Formula, Symmetry, Functional, Result
Cs2Ti2NbTe5, P-6m2, "PBEsol+DMFT at 600 K with a fixed double counting, paramagnetic", "gap in the paramagnetic DMFT spectral function 0.0 eV; m*/m_band (DMFT) 1.93; DMFT Sommerfeld coefficient per mole of formula units 51.0 mJ/(mol K²); max. local √⟨m_z²⟩ (DMFT) 1.81 Bohr magnetons; largest long-time local moment (z component, paramagnetic DMFT) 0.89 Bohr magnetons"
Cu2Sn3SiN4, P2_1, r2SCAN+rVV10, formation energy -0.21 eV per atom